MgAg2SbS4 (I-42m) by HSE → calculated bandgap 0.00 eV
In2Ga4P3Sb3 (P3m1) by HSE → ΔHf -0.29 eV atom⁻¹
PtCu5 (P4/mmm) by GGA-PBEsol → density of states within about 0.2 eV of the Fermi energy 0.356 states/eV per atom, intraband plasma frequency ωp (isotropic average) 6.976 eV, ħω_p,ab 7.013 eV, free-carrier plasma energy in the c direction 6.902 eV, direction-averaged ρλ 8.472 10⁻¹⁶ Ω m², ρλ figure of merit for basal-plane transport 8.027 10⁻¹⁶ Ω m²
MgZn2F6 (P-31m) by r²SCAN (remark: without LO-TO splitting) → maximum zone-center phonon frequency (no LO-TO splitting) 481 cm^-1
AgZn2AlTe4 (I-42m) by HSE (remark: without LO-TO splitting) → maximum zone-center phonon frequency (no LO-TO splitting) 314 cm^-1
NbWMoO9 (P3m1) by PET-OMat-S (machine-learned potential) → G_VRH 39.92 GPa, aggregate Young's modulus Y (VRH) 109.6 GPa, elastic stiffness c11 209.8 GPa, elastic stiffness c12 114.7 GPa, elastic stiffness c13 110.7 GPa, elastic stiffness c33 200.1 GPa
Tl3TeCl (C2/m) by LDA (remark: doubtful: it includes the strain energy of another functional's geometry) → ΔHf -0.45 eV atom⁻¹
Mg2ZrCu (P4/mmm) by GGA-PBEsol (remark: without LO-TO splitting) → maximum zone-center phonon frequency (no LO-TO splitting) 250 cm^-1
Sn2Pb5Si (P3m1) by HSEsol → calculated bandgap 0.00 eV
Zr2InAl (P4/mmm), +0.5% biaxial strain in the (100) plane by HSE → calculated bandgap 0.00 eV
Pb2HgSnSe4 (R-3m) by r²SCAN+rVV10 → calculated direct gap Eg,dir 0.380 eV
Rb2KTeH (P4/mmm) by r²SCAN → ΔHf -0.85 eV atom⁻¹
NaInPbO4 (I-4) by TASK → calculated direct gap Eg,dir 2.295 eV
Rb2NbSeCl5 (I4mm), at 4 GPa by optB88-vdW → atomic volume 24.7 Å³/atom
Na2SrSbF (P4/mmm) by HSE → calculated bandgap 1.51 eV
BAl3N3P (Amm2) by AM05 → ΔHf -0.98 eV atom⁻¹
IrPdCuAl (F-43m) by GGA-PBEsol (remark: without LO-TO splitting) → maximum zone-center phonon frequency (no LO-TO splitting) 299 cm^-1
RbC2O2 (C2/m), on the lattice of CsC2O2 by GGA-PBEsol (remark: without LO-TO splitting) → maximum zone-center phonon frequency (no LO-TO splitting) 1764 cm^-1
MgBe3Se4 (P-43m) by HSE → average electron effective mass 0.39 m0
HfTeSe (C2/m), (100)-plane biaxial strain: -1.5% by rVV10 → atomic volume 28.2 Å³/atom
In6P3SbAs2 (Cm) by MACE-MPA-0 (machine-learned potential) → lowest optical phonon frequency at Γ (imaginary shown as negative) 42.16 cm^-1
Nb4W3Mo2 (P-3m1) by MACE-MPA-0 (machine-learned potential) (remark: without LO-TO splitting) → maximum zone-center phonon frequency (no LO-TO splitting) 237 cm^-1
MgAl2SnO6 (R3), +1.5% biaxial strain in the (0001) plane, other dimensions held by PBE0-1/3 → calculated direct gap Eg,dir 6.559 eV
geikielite (MgTiO3) (R-3) by GGA-PBEsol → G_VRH 89.96 GPa, aggregate Young's modulus Y (VRH) 230.4 GPa, elastic stiffness c11 331.4 GPa, elastic stiffness c12 144.7 GPa, elastic stiffness c13 93.51 GPa, elastic stiffness c33 270.7 GPa
ScSbO4 (P21/c) by MACE-MPA-0 (machine-learned potential) → ΔHf -2.50 eV atom⁻¹
ZrNbGe (I4/mmm) by PBEsol+DMFT → maximum long-time d-shell magnetic moment in the paramagnetic phase 0.073 Bohr magnetons, highest instantaneous on-site magnetic moment of the d electrons 1.711 Bohr magnetons, quasiparticle mass enhancement factor m*/mb 1.051
ZnSbO2F (P21/m) by rVV10 → ΔHf -1.75 eV atom⁻¹
La6Pb3O2 (I4/mmm) by HSE → density of states within about 0.4 eV of the Fermi energy 0.416 states/eV per atom
Pb4Hg2S3Se3 (C2/m) by r²SCAN → calculated bandgap 0.00 eV
ordered Zn0.75Hg0.25S (Cmmm) by PET-OMat-S (machine-learned potential) (remark: without LO-TO splitting) → maximum zone-center phonon frequency (no LO-TO splitting) 298 cm^-1
CsKRb2Mg4As4 (I4mm) by PET-OMat-S (machine-learned potential) (remark: without LO-TO splitting) → maximum zone-center phonon frequency (no LO-TO splitting) 295 cm^-1
Ba2ZrPbO6 (I4/m) by r²SCAN → ΔHf -2.83 eV atom⁻¹